crystal, symmetry, case, functional, remark, γ_surf [J/m²]
triclinic Sn₈Si₄TeSe₅S₁₀(101̄) surface, P1, -, r2SCAN+rVV10, -, 0.29
tetragonal WRh(100) surface, P4/mmm, -, DFT-r2SCAN, -, 3.21
zircon-type BiVO₄(100) surface, -, -, DFT-r2SCAN, -, 0.38
tetragonal KLaW₂O₈(100) surface, I4̄, -, DFT-r2SCAN, -, 0.83
rhombohedral LiVO₃(011̄5) surface, R3c, -, DFT-r2SCAN, -, 0.78
trigonal ZnSnN₂(101̄1) surface, P3m1, -, DFT-r2SCAN, may be polar, 1.35
orthorhombic SnGe₄Se₅(001) surface, Pnma, -, r2SCAN+rVV10, -, 0.34
orthorhombic YTcRu(021) surface, Cmcm, -, DFT-r2SCAN, -, 2.04
pyrochlore Pb₂Ta₂O₇(211) surface, Fd3̄m, -, DFT-r2SCAN, -, 0.68
tetragonal AgBeAuSiTe₄(101) surface, I4̄, -, DFT-r2SCAN, -, 0.23
hexagonal K₆O(112̄0) surface, P6₃/m, -, DFT-r2SCAN, perhaps lowered by a distortion, 0.13
trigonal CaLuCuZn₃As₄(112̄0) surface, P3m1, -, DFT-r2SCAN, -, 0.83
PtSnS, P213, (110) surface, DFT-r2SCAN, -, 1.15
trigonal YHfONS(112̄0) surface, P3m1, -, DFT-r2SCAN, perhaps lowered by a distortion, 1.19
ZrTaB4, Immm, (112) surface, DFT-r2SCAN, -, 2.24
HfZrCu, C2/m, (111) surface, DFT-r2SCAN, -, 2.09
hexagonal YMgSi(101̄3) surface, P6₃/mmc, -, DFT-r2SCAN, perhaps lowered by a distortion, 1.12
rhombohedral CaHgO₂(011̄2) surface, R3̄m, -, DFT-r2SCAN, -, 0.48
C11b NbSi₂(105) surface, -, -, DFT-r2SCAN, -, 1.85
orthorhombic Mo₃C₂(101) surface, Pmn2₁, -, DFT-r2SCAN, -, 2.77
cubic Au₂S(221) surface, Pn3̄m, -, DFT-r2SCAN, -, 0.56
trigonal ZrNbS₄(0001) surface, P3̄m1, -, r2SCAN+rVV10, -, 0.18
tetragonal Zn₂TeS(103) surface, I4̄2d, -, DFT-r2SCAN, -, 0.51
orthorhombic KNa₂Pb₃Mg₃In₃Se₁₂(100) surface, Imma, -, DFT-r2SCAN, -, 0.31